At the RPBE on rescaled r²SCAN geometries level, diffusion of interstitial C in Ni₂Si [Pnma, no. 62] (remark: not checked against measurements) shows an Em in the (100) plane (w/o ZPE) of 1.19 eV and a ZPE-corrected (100) in-plane migration barrier (ZPE from r2SCAN) of 1.14 eV.
At the HSE06 on r²SCAN geometries level, an O atom (of a hydroxyl; neighbours Ga at 1.85 Å (which has 4 O), Zn at 2.04 Å (3 O); H at 0.984 Å; 0.98 Å from the defect) at interstitial H (charge -1; as a hydroxyl; nearest metals Ga at 2.3 Å, Zn at 2.6 Å, Ga at 2.7 Å, Ga at 3.0 Å and In at 3.6 Å) in InGaZnO₄ (amorphous, low density, 5.24 g/cm³) (remark: such values missed their lab check; a learned potential made the glass; metals trap two of the electrons, and in HSE06 such forms are almost never as stable as charge +1) shows a ¹⁷O quadrupole coupling C_Q (eQV_zz/h) of 7.39 MHz and an asymmetry parameter η of the electric field gradient tensor of 0.47.
According to r²SCAN with HSE06 band edges, Pb_Zn in wurtzite ZnO (in the growth that favours it most, with chemical potentials relative to the elements of 0 eV for Pb and -0.79 eV for Zn) (remark: not checked against measurements) has a formation energy in the +2 charge state with the Fermi level at the valence band maximum of -1.24 eV, a formation energy in the +1 charge state with the Fermi level at the valence band maximum of -0.25 eV, a formation energy in the 0 charge state with the Fermi level at the valence band maximum of 1.23 eV and a formation energy with the Fermi level at midgap of 1.03 eV.
According to PBE0-D3(BJ), the gas-phase reaction Co(acnac)2 → Co(acnac) + acnac (acnac: 4-methylamino-3-penten-2-onato) (remark: not checked against measurements; a ground state's spin is unsure) has a BDE at 298 K of 429.4 kJ mol⁻¹ and a reaction entropy at a temperature of 298 K and a pressure of 1 bar of 209 J/(mol K).
According to r2SCAN, the 12 O atoms (those within 4 Å of the defect) at an O vacancy (charge +2; the missing O was bonded to 4 In; nearest metals In at 2.1 Å, In at 2.2 Å, In at 2.3 Å, In at 2.7 Å and In at 3.5 Å) in glassy In₂O₃ (remark: not checked against measurements; a learned potential made the glass; the structure isn't a minimum in HSE06; includes a lasting rearrangement of the glass; without the cell's charged background, about 0.2 eV higher per unit of positive charge) has a mean initial-state chemical shift in O 1s binding energy with respect to the same sites in the defect-free host of 0.24 eV.
At the HSE06 level, V_O with NH added, near the amorphous HfO₂/amorphous In₃GaZn₂O₈ interface (0.5 Å into the amorphous In3GaZn2O8 from interface 1) (remark: one site in one model; a metastable level; the passivant doesn't stay bonded at the defect; includes a wider rearrangement of the stack; this method missed its lab check) shows a thermodynamic charge-state transition energy (+4/+3) measured from the valence band top of amorphous In₃GaZn₂O₈ of 1.18 eV, a thermodynamic charge-state transition energy (+3/+2) measured from the valence band top of amorphous In₃GaZn₂O₈ of 1.25 eV and a thermodynamic charge-state transition energy (+2/+1) measured from the valence band top of amorphous In₃GaZn₂O₈ of 1.25 eV.
According to LAK ΔSCF on r²SCAN geometries, an O atom (neighbours Zn at 1.95 Å (which has 4 O), In at 2.11 Å (5 O), In at 2.15 Å (6 O), In at 2.20 Å (6 O); 2.27 Å from the defect) at an O vacancy holding one H (charge +1; as H on metal; the missing O was bonded to 1 In and 3 Zn; nearest metals Zn at 2.0 Å, Zn at 2.1 Å, Zn at 2.4 Å, In at 2.5 Å and In at 3.0 Å) in amorphous InGaZnO_x (In/Ga/Zn molar ratio 3/1/1) (remark: not checked against measurements; a learned potential made the glass; without the cell's charged background, about 0.2 eV higher per unit of positive charge) has a core-electron binding energy shift ΔCEBE of O 1s from the O mean in the defect-free film of 0.38 eV.
According to PBEsol ΔSCF on r²SCAN geometries, Ag_Hf in monoclinic HfO₂ [P2₁/c, no. 14] (charge -1, atom: O with 3 Hf at 2.04 to 2.16 Å, 3.0 Å from the defect) (remark: such values missed their lab check) has an O 1s core-level shift relative to the same site in the perfect crystal of -0.98 eV and an O 1s core-level binding energy shift relative to the average over O sites in the perfect crystal of -0.74 eV.